Simulation summary

| Formula | Symmetry | System | Functional | Result |
|---|---|---|---|---|
| ZrNbNO3 | P21, monoclinic | - | DFT (PBEsol) | volume 11.2 Å³ per atom |
| PtAg | P-3m1, trigonal | (0001) face, 9.5 Å thick film | DFT (r2SCAN) | surface energy 1.06 J/m² |
| Cu6BiO8 | Fm-3m, cubic | neutral native O interstitial (O_{i}), calculated in a cell of 30 atoms | DFT (r2SCAN) | largest shift of a host atom 0.540 Å |
| ZnN6 | C2 | Fe substituting for Zn, 1 in 4 | DFT (r2SCAN) | net spin moment of the cell 4 μB; largest spin moment on one atom 3.314 μB |